Calculated properties

At the r²SCAN+rVV10 level, rutile-type TiO2 with 1 substitutional Ca on the Ti sublattice and 1 vacancy on the O sublattice per 8-formula-unit cell (space group Cm, lowest-energy configuration sampled, fully relaxed at zero pressure, a ≤ b in the parent rutile frame) (remark: this method missed its lab check; undoped rutile TiO2 comes out much too soft) shows a soft phonon frequency for polarization along a of 226 cm-1, a soft-mode frequency along the b axis of 226 cm-1, a wavenumber of the soft transverse optical phonon polarised along c of 246 cm-1, a soft-mode fraction of the ionic dielectric constant along a of 0.10, a soft-mode fraction of the ionic dielectric tensor component ε_ion,bb of 0.10 and a soft-mode fraction of the ionic dielectric constant along c of 0.18.

According to r²SCAN with semicore states, an O atom (bonded to 2 In, 1 Ga and 1 Zn at 2.01 to 2.20 Å) in amorphous In-Ga-Zn oxide (In:Ga:Zn = 2:1:2) (defect-free, quenched sample 2) (remark: such values missed their lab check; a learned potential made the glass) has a C_Q (e²qQ/h) of ¹⁷O of 1.79 MHz.

At the r²SCAN+rVV10//rev-vdW-DF2 level, CH/PtSi(011), Si-terminated (axes b < a < c) (1.58 nm² surface supercell) (remark: not checked against measurements; may be too high, as it was run without spin) shows an adsorbate formation energy averaged over the layer, 0.6 nm⁻², with chemical potentials set by CH4(g) and H2(g) of 2.08 eV.

At the rev-vdW-DF2 level, solid Zn2(C7H16NO)2(Et)2 (C7H16NO has SMILES CN(C)CCC(C)(C)[O-]) (P21/c molecular crystal with 2 formula units in the primitive unit cell) shows an average zinc–oxygen bond length of 2.010 Å, an average zinc–carbon bond length of 1.988 Å, an average zinc–nitrogen bond length of 2.232 Å, a closest approach of hydrogen atoms in different molecules of 2.16 Å, a closest intermolecular C···H contact of 2.93 Å and a closest approach of carbon atoms in different molecules of 3.69 Å.

According to DFT-r2SCAN, vacancy-trapped bromine in tungsten (Im-3m, #229) (Br in 14-fold W coordination) (remark: rough, from a coarse k-mesh) has an Ω_rel of 1.3 Å³.

At the PBEsol ΔSCF on r²SCAN+rVV10 geometries level, a surface Ti atom (bonded to 5 N, and to C of the adsorbate; 0.1 Å below the adsorbate-free surface's top heavy atom) beside intact adsorbed (benzene)(1,3-cyclohexadiene)ruthenium on pristine TiN(100) (coverage = 0.86/nm2) (remark: its lab check passed, but had no case like this; partly dissociated, with a bond stretched by over 18%) shows a Ti 2p3/2 binding energy shift relative to the substrate peak of 0.04 eV.

At the r²SCAN+rVV10 level, one Mn atom on free-standing monolayer 1H-WSe2 with a vacancy of one W and three of its Se neighbours (cut from the upper face) (where it lands from below) shows a Bader charge of Mn of 0.79 e, a local magnetic moment on the Mn atom from Hirshfeld partitioning of 3.63 Bohr magnetons, a total magnetisation of 3 Bohr magnetons, a d_min(Mn–Se) of 2.40 Å and a d_min(Mn–W) of 2.89 Å.

At the scalar-relativistic CCSD(T) level, a two-atom system of uncharged Cr and Zn in free space (lowest-energy state found, with respect to the isolated atoms) (remark: not checked against measurements) shows an energy relative to the separated atoms at R = 1.3 Å of 25.71 eV, an energy relative to the separated atoms at R = 1.4 Å of 17.11 eV, an energy relative to the separated atoms at R = 1.5 Å of 11.50 eV, an energy relative to the separated atoms at R = 1.6 Å of 7.738 eV, an energy relative to the separated atoms at R = 1.8 Å of 3.386 eV and an energy relative to the separated atoms at R = 2 Å of 1.307 eV.